(010) ordered Hf0.5Ti0.5Ni surface (P2_1/m), 4.0 Å film | r2SCAN+rVV10 | calculated Eg: 0.0 eV
Ga2MnWO8 (Cmmm) | DFT (r2SCAN) | conduction-band effective mass: 0.52 m₀